Computed values

DFT (PBE) gives ZrNbO4 (P-4m2) (remark: doubtful) a mean distance from the Nb site to its 4 nearest neighbours of 2.044 Å. DFT (PBE) gives NbZr6GeO16 (C2) a mean distance from the Nb site to its 4 nearest neighbours of 1.958 Å.